Calculated properties

With PBE+D3(BJ), we obtain for neutral antisite Te on the S sublattice (site 3 of 3) in MoVS₃Te in P3m1 (24 atoms per supercell) a density of states within about 0.4 eV of the Fermi energy of 0.394 states/eV per atom, an electron spin polarization in an energy window around EF of -19.08 %, a net μ_spin per cell of 2.262 μ_B and a largest local magnetic moment (spin contribution) of 0.626 μ_B.

Calculations on double perovskite Sr₂CoReO₆(100) (11.2 Å thick film) with DFT (PBE) (remark: not the ground state) yield a largest local magnetic moment (spin contribution) of 2.232 μ_B.

Calculations on a neutral missing As atom (site 3 of 3) in Al₄As₃Sb in P3m1 (32-atom cell, chemical potentials of the pure elements) with rSCAN (remark: doubtful: it includes the strain energy of another functional's geometry) yield an energy of formation of 4.18 eV.

Calculations on MgCdTe₂(112̄0) in P3m1 (4.6 Å thick film) with DFT (PBE) yield an electron affinity (EA) of 3.26 eV.